DFT results

## CoSi2(111) without adsorbates, its outer trilayer consisting of one Co plane between two Si planes, surface Co atom (bonded to 7 Si, and to Al of the adsorbate; 0.6 Å below the adsorbate-free surface's top heavy atom; one of 2 alike) beside reacted AlHMe2 (split into CH3Al (on Co and Si), H (on Co and Si) and CH3 (on Si)), coverage 0.91 per nm²
r2SCAN+rVV10 results
remark: other products may be lower
shortest bond length Co-Si: 2.24 Å
longest bond length Co-Si: 2.36 Å
bond length Co-Al (to the adsorbate): 2.72 Å